Calculated properties

SiH<sub>3</sub>CH<sub>3</sub>* → CH<sub>3</sub>* + SiH<sub>3</sub>* over NiSi(111) terminated by Ni and Si, iPr-amd precoverage 1.3 nm⁻², 1.54 nm² cell, iPr-amd: N,N'-diisopropylacetamidinate; RPBE//rev-vdW-DF2 (remark: only an estimate, as no saddle converged); reverse barrier height, E<sub>b</sub>,rev, from products at infinite separation on the surface: 2.29 eV; transition-state energy relative to the gas-phase reactant: 1.92 eV
aqueous reaction in which water splits the Si-O bond of the Ti-silicate cluster Si(OH)<sub>3</sub>-OTi(OH)<sub>3</sub>, associative reaction in pure water with 3 more waters included explicitly; PBE0-D3(BJ)/SMD//B3LYP-D4 (remark: this method missed its lab check; the metal has fewer neighbors than in many solids, so may react far more easily than its film; the metal may hold too few waters; forms with a further bridge, which can be much lower, were left out); activation free energy at 25 °C (largest rise from the reactants or any earlier minimum): 69.3 kJ mol⁻¹; log₁₀(k<sub>TST</sub>/s⁻¹) per bond (pure H₂O, 25 °C): 0.7
beta-Ga<sub>2</sub>O<sub>3</sub> (C2/m), Fe<sub>Ga</sub>-Mg<sub>Ga</sub> associate, charge 0, spin 2, on the Ga site with 6 O at a mean 2.00 Å and the Ga site with 6 O at a mean 2.00 Å, about C1 symmetry, nucleus: O with 2 Ga at 1.83 to 1.84 Å and 1 Fe at 1.97 Å, 1.97 Å from the atom with the most spin; HSE06; smallest-magnitude principal value of the ¹⁷O hyperfine tensor: -18.8 MHz; ¹⁷O HFC principal value A<sub>ii</sub> (second largest in magnitude): -22.9 MHz; principal component of A(¹⁷O) with the largest absolute value: -30.2 MHz; core-polarization contribution to the ¹⁷O isotropic hyperfine coupling constant: 4.24 MHz
pristine Mo(110), ordered monolayer of the alcohol C8H18O (R-OH → RO* + ½ H2, R = octyl), areal density 3.58 nm⁻², 1-molecule supercell; optB88-vdW on rev-vdW-DF2 geometries (remark: this kind of calculation missed its lab check; such changes were mostly too negative; noisy by about 0.05 eV); coating-induced work function change: -1.65 eV
the aqueous reaction HOCl + H15FOSi10 (SMILES O[Si]1(F)[SiH]2[SiH2][SiH]3[SiH2][SiH]([SiH2]2)[SiH2][SiH]1[SiH2]3) → HCl + H15FO2Si10 (SMILES O[Si]1(F)O[SiH]2[SiH2][SiH]3[SiH2][SiH]([SiH2]2)[SiH2][SiH]1[SiH2]3), undissociated molecules at 1 mol/L in pure water, no explicit solvent; r²SCAN-D4/SMD//B3LYP-D4 (remark: checked against only a few measurements); reaction free energy at 25 °C: -426.5 kJ mol⁻¹
the reaction AlH(CH3)2* → Al(CH3)2* + H* on Al/Rh-terminated RhAl(110) precovered with 15.8 Rh per nm², 1.01 nm² cell; optB88-vdW//rev-vdW-DF2 (remark: the same calculation in rev-vdW-DF2 missed its lab check on clean surfaces' barriers; the clean surface was searched harder than the layer; the clean surface's value is doubtful; the top lies below the separated reactants or products); transition-state energy relative to that on the clean surface, both referenced to the gas phase: -0.79 eV
Pd_6 on OH-covered monoclinic HfO<sub>2</sub>(-111) (terminal OH: 2.3 nm⁻², bridging OH: 2.3 nm⁻²), most favorable stacked or standing-up configuration; r²SCAN+rVV10; min. d(Pd–Pd), intracluster: 2.52 angstrom; shortest adsorbate–O(surface) distance: 2.06 angstrom; net Bader charge of the cluster: -0.05 e; cluster-projected net spin moment, Hirshfeld scheme: 1.9 μB; cluster–substrate binding energy excluding the relaxation of the detached cluster (positive = bound): 5.93 eV
HfC (Fm-3m), Sn migration by the vacancy mechanism, on C's site, paired with a vacancy of C; RPBE on r²SCAN geometries (remark: not checked against measurements); impurity–vacancy binding energy (positive if attractive): 0.17 eV
amorphous InGaO_x (In/Ga = 1/2), O atom (bonded to 3 In and 1 Ga; 2.97 Å from the defect) at an O vacancy holding two H (charge +2; as one H on metal and a hydroxyl; the missing O was bonded to 1 In and 2 Ga; nearest metals Ga at 1.9 Å, In at 2.2 Å, Ga at 2.5 Å, Ga at 2.8 Å and Ga at 3.6 Å); LAK on r²SCAN geometries (remark: such values missed their lab check; a learned potential made the glass); electric quadrupole coupling constant C_Q of the O-17 nucleus: -1.38 MHz
wurtzite ZnO (P63mc), Cu on Zn's site next to Na on Zn's site, charge -1, spin 1/2, about Cs symmetry, nucleus: O with 3 Zn at 1.96 to 1.98 Å and 1 Cu at 1.99 Å, 1.99 Å from the atom with the most spin; PBEsol on HSE06 geometries; isotropic hyperfine interaction with the oxygen-17 nucleus: -6.13 MHz; anisotropic ¹⁷O hyperfine coupling constant b (A∥ = a + 2b): -8.39 MHz; eQV_zz/h at the ¹⁷O nucleus: -0.97 MHz; spin density integrated over the atom's Voronoi cell: 0.049 electrons
α-cristobalite SiO2(101) with 4.9 single silanols per nm², band of the Si-O stretch of OH bonded to Si (mixed with the bend of OH bonded to Si; motion of the slab's own bonds; 10 modes per cell) at the reacting site before the step O-H* + MoOCl4 → O-MoOCl3* + HCl, 1.6 nm² cell; r²SCAN+rVV10 (remark: not checked against measurements); absolute IR intensity A per cell (E-field perpendicular to the surface): 840 km/mol
cubic Dy2O3, Ni on Dy's site, on the 8a site with 6 O neighbours at a mean 2.28 Å, with the pure elements as reservoirs; r²SCAN with HSE06 band edges (remark: the guest's 4f shell is frozen; not checked against measurements); ΔH<sub>f</sub> (E<sub>F</sub> = E<sub>VBM</sub> + E<sub>g</sub>/2): 7.81 eV; favored charge state for the Fermi level at the gap center: -1 e
reaction Ta(NH2)Cp(CO)2* → Ta(NH2)Cp(CO)* + CO* on N-terminated ε-TaN(10-11); RPBE//rev-vdW-DF2; forward barrier E<sub>a</sub>,fwd, referenced to the adsorbed reactant: 0.31 eV
Ag (Fm-3m), Hf<sub>Ag</sub> center; optB86b-vdW on r²SCAN geometries (remark: not checked against measurements); Hf defect formation energy (reference: elemental bulk Hf): 0.21 eV
bond-breaking step N<sub>2</sub>H<sub>4</sub>* → NH<sub>2</sub>NH* + hydrogen adatom on iridium (111) with a preadsorbed PF<sub>3</sub> density of 2.9 nm⁻², lateral cell area: 1.03 nm²; rev-vdW-DF2 (remark: not checked against measurements); energy of reaction with all species adsorbed separately: -0.20 eV
β-Si<sub>3</sub>N<sub>4</sub> (P6<sub>3</sub>/m), Ti<sub>Si</sub>-H<sub>i</sub> associate, μ<sub>tot</sub>(q = -2) = 1 μB, μ<sub>tot</sub>(q = -3) = 0 μB, q = -2 in a metastable atomic configuration; HISS (remark: a lower electronic state was found; the pair isn't bound at some charges; such barriers missed their lab check, and real ones can be far lower); classical electron capture barrier at charge -2 from the configuration coordinate diagram: 0.14 eV; Marcus barrier height for electron trapping at the defect with charge -2: 0.14 eV
the gas-phase ligand exchange Pt(CH3)2(cod) + TiCl4 → Pt(CH3)(cod)Cl + Ti(CH3)Cl3, cod: 1,5-cyclooctadiene; ωB97M-V//ωB97X-D3(BJ); Eckart κ(T) for the highest transition state at T = 100 °C: 1; Eckart κ(T) for the highest transition state at T = 200 °C: 1; Eckart κ(T) for the highest transition state at T = 300 °C: 1; Eckart κ(T) for the highest transition state at T = 400 °C: 1
amorphous Y<sub>2</sub>Si<sub>2</sub>O<sub>7</sub> network, reaction Y-O + NH3 → Y-NH2 + H-O of one molecule with one Y-O bond, for one 2.39 Å bond chosen for a low-energy transition state, attacked Y bonded to 8 O, leaving O bonded to 1 Si and 2 Y at 92° and 112° to that bond; r²SCAN on r²SCAN+rVV10 geometries (remark: barely checked against measurements; a learned potential made the glass; other bonds change too; probably about 0.2 eV too low, to judge by coupled cluster on molecules; the search is unsure in glasses with a metal); saddle-point energy (isolated molecule + pristine glass taken as zero): 0.46 eV; activation energy relative to the molecule's lowest-energy state next to the bond: 0.51 eV
amorphous CaMgSi<sub>2</sub>O<sub>6</sub> with one added Mo atom, charge state 0, ground-state site in each structural model, averaged over models; DD-PBE0 on r²SCAN geometries (remark: not checked against measurements; a learned potential made the glass); solution energy (atomic Mo reference): -1.60 eV
a-InGaZnO<sub>4</sub> terminated by OH at an areal density of 6.9 nm⁻², band of the rock of CH3 bonded to C (mixed with the O-C stretch of CH2 bonded to C and O; C-C stretch of CH3 bonded to C; the 2nd highest in wavenumber of 3 such; 3 modes per cell) at the reacting site after the step O-H* + Si(OEt)4 → O-Si(OEt)3* + EtOH, A<sub>cell</sub> = 1.2 nm²; rev-vdW-DF2 (remark: such values missed their lab check in r2SCAN+rVV10; one small patch, and a learned potential made the glass; the product may have lower forms); intensity-weighted centroid of the harmonic frequencies: 1086 cm^-1
TaSi2 (P6222), free-standing 1.07 nm diameter [2-1-10] nanowire, 30 atoms per repeat, as Ta10Si20; RPBE on rescaled r²SCAN geometries (remark: partly reconstructed from the ideal cut; functionals differ widely on its moments); N(E<sub>F</sub>): 0.637 states/(eV atom)
InN (P63mc), wurtzite structure, in shear on (0001) along [1-100], other stresses relaxed; r²SCAN; shear stress (true) at 21% applied shear strain: 8.72 GPa; shear stress (true) at 24.5% applied shear strain: 9.56 GPa; shear stress (true) at 28% applied shear strain: 10.2 GPa; shear stress (true) at 31.5% applied shear strain: 10.6 GPa; shear stress (true) at 33.5% applied shear strain: 10.6 GPa; shear stress (true) at 35% applied shear strain: 10.6 GPa
clean anatase TiO<sub>2</sub>(101), surface Ti atom (bonded to 5 O, and to F of the adsorbate; 0.7 Å below the adsorbate-free surface's top heavy atom; one of 2 alike) beside intact adsorbed SiF4, surface coverage 0.86 nm⁻²; r²SCAN ΔSCF on r²SCAN+rVV10 geometries (remark: its lab check passed, but had no case like this; its calibration, in a metal, may not carry over; at best metastable, as a reacted form is lower; less sure for a transition metal in a compound); E<sub>B</sub>(Ti 2p3/2) (adsorbate-free surface E<sub>vac</sub> = 0, calibrated to one experimental line): 463.44 eV
C-type Y<sub>2</sub>O<sub>3</sub>, Al<sub>Y</sub>-H<sub>i</sub> associate, charge +2, spin 1/2, on the Y site with 6 O at a mean 2.28 Å, about C1 symmetry, nucleus: O with 3 Y at 2.25 to 2.35 Å, with the most spin; DD-PBE0 on HSE06 geometries; isotropic hyperfine interaction with the oxygen-17 nucleus: -43.6 MHz; anisotropic ¹⁷O hyperfine coupling constant b (A∥ = a + 2b): -125 MHz; eQV_zz/h at the ¹⁷O nucleus: -15.1 MHz; spin density integrated over the atom's Voronoi cell: 0.853 electrons